Calculated properties

optB88-vdW//rev-vdW-DF2 run on CH3O* adlayer on Mo–Si-terminated tetragonal MoSi2(110), simulation cell of 1.25 nm² in the surface plane (remark: not checked against measurements; the surface itself rearranges) finished: average formation energy per adsorbate at a coverage of 9.6 nm⁻², relative to gas-phase CH4, H2O and H2 = 0.38 eV